DFT results

Q: What does DFT-r2SCAN give for a neutral missing silicon atom (VSi) (site 1 of 8) in SnSi₈C (Cm, no. 8) (30-atom host supercell, chemical potentials taken from the elemental phases) (remark: doubtful: a reported test of magnetic order or of stability may not show what is said of it)?
A: The E_form is 1.06 eV.

Task: estimate the MACE-MPA-0 (machine-learned potential) result for neutral calcium on the plutonium site (CaPu) in PuCaO₄ (R-3m, no. 166) (24-atom host supercell, chemical potentials taken from the elemental phases).
Answer: E_form 5.27 eV

Task: estimate the DFT-HSE06 result for a neutral missing sulfur atom (VS) (next to 1 Bi and 5 Sr) in BiSr₃S₄ (I4/mmm, no. 139) (32-atom host supercell, chemical potentials taken from the elemental phases) (remark: doubtful: it includes the strain energy of another functional's geometry).
Answer: E_form 2.40 eV

Q: What does PET-OMat-S (machine-learned potential) give for neutral gallium on the nitrogen site (GaN) (next to 1 B) in Ga₂BN₃ (Imm2, no. 44) (30-atom host supercell, chemical potentials taken from the elemental phases)?
A: The E_form is 6.59 eV.

Q: What does DFT-r2SCAN give for a neutral S vacancy (site 3 of 6) in Cd2ZnS3 (Cm) (36-atom cell, from the pure elements)?
A: The E_form is 3.03 eV.

Q: What does SevenNet-0 (machine-learned potential) give for neutral nitrogen at an interstitial site (Nᵢ) in GaPtSr (P-6m2, no. 187) (24-atom host supercell, chemical potentials taken from the elemental phases)?
A: The E_form is -0.02 eV.

Task: estimate the PET-OMat-S (machine-learned potential) result for a neutral missing aluminum atom (VAl) (site 3 of 3) in Al₅Co₆Ta (Cmmm, no. 65) (36-atom host supercell, chemical potentials taken from the elemental phases).
Answer: E_form 2.71 eV

Task: estimate the DFT-PBEsol result for neutral barium on the copper site (BaCu) in CuBa₂O₂F₂ (I4/mmm, no. 139) (35-atom host supercell, chemical potentials taken from the elemental phases).
Answer: E_form -0.32 eV

Q: What does BEEF-vdW give for a neutral missing sulfur atom (VS) in Bi₂Te₂S (P-1, no. 2) (30-atom host supercell, chemical potentials taken from the elemental phases) (remark: doubtful: it includes the strain energy of another functional's geometry)?
A: The E_form is 1.12 eV.

Task: estimate the DFT-HSE06 result for a neutral Mg vacancy (site 1 of 2) in Mg2Pb2SnS5 (R3m) (30-atom cell, from the pure elements).
Answer: E_form 3.27 eV

Q: What does DFT-PBEsol give for a neutral Cd vacancy in KCdCO3F (P-6c2) (42-atom cell, from the pure elements) (remark: doubtful)?
A: The E_form is 4.96 eV.

Q: What does r2SCAN+D3(BJ) give for a neutral missing zirconium atom (VZr) (site 1 of 3) in Zr₃HfS₇Se (P3m1, no. 156) (36-atom host supercell, chemical potentials taken from the elemental phases)?
A: The E_form is 7.78 eV.

Q: What does DFT-HSE06 give for neutral rhodium on the zinc site (RhZn) (site 3 of 3) in Zn₂Rh₃Zr (P-3m1, no. 164) (36-atom host supercell, chemical potentials taken from the elemental phases) (remark: doubtful: it includes the strain energy of another functional's geometry)?
A: The E_form is 2.14 eV.

Task: estimate the DFT-r2SCAN result for neutral hydrogen at an interstitial site (Hᵢ) in Cd₃BeS₂Te₂ (R3m, no. 160) (32-atom host supercell, chemical potentials taken from the elemental phases) (remark: doubtful).
Answer: E_form 2.01 eV

Q: What does SevenNet-l3i5 (machine-learned potential) give for a neutral missing aluminum atom (VAl) in AlMn₅Ta₄ (P4/mmm, no. 123) (40-atom host supercell, chemical potentials taken from the elemental phases)?
A: The E_form is 2.97 eV.

Task: estimate the r2SCAN+SOC result for neutral antimony on the palladium site (SbPd) (5-fold site) in Pd₃CaSr₂Sb₄ (P-4m2, no. 115) (30-atom host supercell, chemical potentials taken from the elemental phases) (remark: doubtful: it includes the strain energy of another functional's geometry).
Answer: E_form 2.30 eV

Task: estimate the optB88-vdW result for a neutral missing platinum atom (VPt) (5-fold site) in ZnPt₂CaSi (P4/nmm, no. 129) (30-atom host supercell, chemical potentials taken from the elemental phases) (remark: doubtful: it includes the strain energy of another functional's geometry).
Answer: E_form 2.17 eV

Q: What does DFT-PBEsol give for neutral titanium on the lithium site (TiLi) in TiBaLi₂O₄ (I-42m, no. 121) (32-atom host supercell, chemical potentials taken from the elemental phases)?
A: The E_form is 2.61 eV.

Task: estimate the DFT-PBEsol result for a neutral missing nitrogen atom (VN) in Ga₄NAs₃ (Amm2, no. 38) (32-atom host supercell, chemical potentials taken from the elemental phases).
Answer: E_form 1.18 eV

Task: estimate the DFT-r2SCAN result for neutral hydrogen at an interstitial site (Hᵢ) in RuNb₄ (P-1, no. 2) (supercell size: 35 atoms, chemical potential limit: Ru-rich).
Answer: E_form -0.14 eV

Task: estimate the r2SCAN+rVV10 result for neutral indium on the tellurium site (InTe) (next to 2 In, 1 La and 3 Sr) in InLaSr₂Te₄ (P2/m, no. 10) (32-atom host supercell, chemical potentials taken from the elemental phases).
Answer: E_form 3.60 eV

Q: What does DFT-PBEsol give for neutral hydrogen at an interstitial site (Hᵢ) in AlGa₅As₂Sb₄ (Pmm2, no. 25) (24-atom host supercell, chemical potentials taken from the elemental phases)?
A: The E_form is 1.23 eV.

Task: estimate the DFT-PBEsol result for neutral niobium on the ruthenium site (NbRu) in PtFeRuNb (Pmmm, no. 47) (32-atom host supercell, chemical potentials taken from the elemental phases).
Answer: E_form 0.51 eV

Q: What does MACE-MPA-0 (machine-learned potential) give for neutral carbon at an interstitial site (Cᵢ) in Ir₅CrMo₂ (Amm2, no. 38) (32-atom host supercell, chemical potentials taken from the elemental phases)?
A: The E_form is 1.49 eV.

Task: estimate the HSE06+D3(BJ) result for a neutral missing ruthenium atom (VRu) in RuCl₂Br (Cc, no. 9) (32-atom host supercell, chemical potentials taken from the elemental phases) (remark: doubtful: it includes the strain energy of another functional's geometry).
Answer: E_form 3.69 eV

Q: What does DFT-PBEsol give for a neutral missing platinum atom (VPt) in Zn₂PtCo (P4/mmm, no. 123) (32-atom host supercell, chemical potentials taken from the elemental phases)?
A: The E_form is 1.85 eV.

Task: estimate the r2SCAN+D3(BJ) result for a neutral missing zirconium atom (VZr) in ZrRa₂O₄ (I4/mmm, no. 139) (35-atom host supercell, chemical potentials taken from the elemental phases).
Answer: E_form 16.45 eV

Task: estimate the rSCAN result for neutral scandium on the aluminum site (ScAl) in L12 Al₃Sc (supercell size: 32 atoms, chemical potential limit: Sc-rich) (remark: doubtful: it includes the strain energy of another functional's geometry).
Answer: E_form 0.08 eV

Task: estimate the DFT-r2SCAN result for a neutral missing platinum atom (VPt) in PtY₂Si (Amm2, no. 38) (24-atom host supercell, chemical potentials taken from the elemental phases).
Answer: E_form 2.81 eV

Q: What does PET-OMat-S (machine-learned potential) give for neutral gallium on the aluminum site (GaAl) in AlGaS₂Se (Cm, no. 8) (30-atom host supercell, chemical potentials taken from the elemental phases)?
A: The E_form is 0.89 eV.

Task: estimate the rev-vdW-DF2 result for a neutral missing silicon atom (VSi) (site 1 of 5) in Sn₃Si₅C₂Ge₆ (P1, no. 1) (32-atom host supercell, chemical potentials taken from the elemental phases) (remark: doubtful: it includes the strain energy of another functional's geometry).
Answer: E_form 0.43 eV

Task: estimate the MACE-MPA-0+D3(BJ) (machine-learned potential) result for neutral zirconium on the hafnium site (ZrHf) in ZrHfSe₃Te (C2/m, no. 12) (36-atom host supercell, chemical potentials taken from the elemental phases).
Answer: E_form 0.03 eV